{"compound": "LaLuS2F2", "space_group": "C2/m, #12", "method": "WC", "remark": "doubtful: it includes the strain energy of another functional's geometry", "ΔH_mix relative to LaSF (P63/mmc) and LuSF (P63/mmc) [meV per atom]": 22.86}